[DFT (r2SCAN)] GeNi4Si3Y2 (P-4m2, No. 115): nearest-neighbour bond length d(Ni–Si) = 2.31 Å, nearest-neighbour bond length d(Ni–Ge) = 2.34 Å, nearest-neighbour bond length d(Y–Si) = 3.03 Å
[r2SCAN+rVV10] At2Cl3Rb6 (C2/m, No. 12): nearest-neighbour bond length d(Rb–Cl) = 3.30 Å, nearest-neighbour bond length d(Rb–At) = 3.66 Å